DFT results

[transition-state theory on r2SCAN+rVV10 with PBEsol's prefactor] Ge monomer on Zr(0001) (remark: this method missed its lab check on barriers; the slab's magnetism may be an artefact): rate per path of hopping in the easiest direction (25 °C) = 4.1e+10 s⁻¹, rate per path of hopping in the easiest direction (100 °C) = 1e+11 s⁻¹
[DD-RSH-CAM] Al8SbAs7 in F-43m, Ta on Al's site, an ordered alloy, on the 16e site with 4 As neighbours at a mean 2.48 Å: emission width at 300 K (electron capture at charge +1) = 0.20 eV
[RPBE//rev-vdW-DF2] reaction AlCl₃* → AlCl₂* + Cl* on Al/Ir-terminated IrAl(110) precovered with 7.8 Cl per nm², surface cell area 1.02 nm² (remark: the layer rearranges into a higher form than its reference, and a lower one may exist; only an estimate, as no saddle converged): energy of the transition state relative to the gas-phase reactant = 3.04 eV
[LAK ΔSCF on r2SCAN geometries] amorphous phase of In-Ga-Zn-O with 2:1:3 cation stoichiometry, In atom (with a share of the trapped electrons; neighbours O at 2.07, 2.24, 2.24 and 2.61 Å; nearest metal Zn at 2.80 Å; 2.66 Å from the defect) at interstitial H (charge -1; as a hydroxyl; nearest metals Zn at 2.5 Å, In at 2.7 Å, Zn at 2.7 Å, Zn at 2.8 Å and In at 3.1 Å) (remark: not checked against measurements; a learned potential made the glass; metals trap two of the electrons, and in HSE06 such forms are almost never as stable as charge +1; includes a lasting rearrangement of the glass; without the cell's charged background, about 0.2 eV higher per unit of positive charge): core-level In 3d binding-energy shift (relative to its element's mean in the defect-free film) = -0.04 eV